Simulation summary

strontium orthogermanate (Sr$_2$GeO$_4$) (Fddd), n-type carriers
functional: HSE06 with spin–orbit coupling
Seebeck coefficient at 600 K and a carrier concentration of 1e+18 cm⁻³: -467 μV K⁻¹
Seebeck coefficient at 600 K and a carrier concentration of 1e+19 cm⁻³: -273 μV K⁻¹
Seebeck coefficient at 600 K and a carrier concentration of 1e+20 cm⁻³: -106 μV K⁻¹

calcium tantalum oxynitride (CaTaO$_2$N) (Pmc2$_1$), n-type carriers
functional: HSE06 with spin–orbit coupling
Seebeck coefficient at 600 K and a carrier concentration of 1e+18 cm⁻³: -592 μV K⁻¹
Seebeck coefficient at 600 K and a carrier concentration of 1e+19 cm⁻³: -397 μV K⁻¹
Seebeck coefficient at 600 K and a carrier concentration of 1e+20 cm⁻³: -226 μV K⁻¹
Seebeck coefficient at 600 K and a carrier concentration of 1e+21 cm⁻³: -119 μV K⁻¹